Calculated properties

With r2SCAN meta-GGA, we obtain for Ca2Pd2Au15 (space group R-3m) a field gradient Vzz (Ca) of 0.66 ×10²¹ V/m², a field gradient's asymmetry (Ca) of 0.00, a quadrupole coupling size (Ca) of 0.652 MHz, a highest NQR line (Ca) of 0.140 MHz, a field gradient Vzz (Pd) of 3.32 ×10²¹ V/m² and a field gradient's asymmetry (Pd) of 0.00.

With HSE06 hybrid DFT, we obtain for orthorhombic Ag₂Te₂O₇ (space group Imma, No. 74) a calculated least direct gap of 0.70 eV, a calculated band gap with spin-orbit coupling of 0.65 eV and a calculated least direct gap with spin-orbit coupling of 0.65 eV.

Calculations on DyCd2 (space group P6/mmm) with r2SCAN meta-GGA (remark: metallic, and in good metals electrons carry most of the heat) yield an electronic thermal conductivity by Wiedemann Franz at 300 K of 25 W/(m K), a bulk over shear modulus of 1.79, a longitudinal sound speed of 3.49 km/s, a transverse sound speed of 1.97 km/s, a mean sound speed of 2.20 km/s, a Debye temperature of 227 K and a minimum lattice thermal conductivity of 0.50 W/(m K).

With r2SCAN meta-GGA, we obtain for monoclinic K₂SrCeO₄ (space group P2/m, No. 10) a hole mass (at 10° from [10−1]) of 1.5 m_e, a hole mass (along b) of 13 m_e and a hole mass (at 8° from [101]) of 15 m_e.

With r2SCAN+U, we obtain for tetragonal BaSrMo₂O₆ (space group I4/mmm, No. 139) a mean Bader basin volume (Ba) of 20.7 Å³, a mean Bader basin volume (Sr) of 16.6 Å³, a mean Bader basin volume (Mo) of 10.2 Å³ and a mean Bader basin volume (O) of 12.5 Å³.

With r2SCAN meta-GGA, we obtain for SrZnGa2Sn (space group Imm2) an interband ε2 (0.5 eV) of 112, an interband ε2 (0.75 eV) of 44, an interband ε2 (1 eV) of 26, an interband ε2 (1.25 eV) of 17, an interband ε2 (1.5 eV) of 22 and an interband ε2 (2 eV) of 23.

With r2SCAN meta-GGA, we obtain for trigonal ZnGaAlF₆ (space group P312, No. 149) an electrons per atom (filled shells, Al 3p) of 0.5, a band centre from the valence band top (filled shells, Al 3p) of -5.13 eV, an electrons per atom (filled shells, F 2p) of 5.7 and a band centre from the valence band top (filled shells, F 2p) of -4.11 eV.

Calculations on monoclinic MnPuCl₅ (space group C2/c, No. 15) with r2SCAN+U+rVV10 yield a nearest neighbours (Mn–Cl) of 2.37 Å and a nearest neighbours (Pu–Cl) of 2.71 Å.